First-principles data

Q: What does PBEsol on r2SCAN+rVV10 geometries give for a freestanding (011)-oriented HfO₂ thin film 8 cation layers thick, cut from the ferroelectric orthorhombic Pca2_1 phase (c as the polar axis, unpassivated) (remark: not checked against measurements; it may have no barrier to the lower form; only metastable)?
A: The vacuum level at the polarization's positive face minus that at its negative face is -1.88 eV.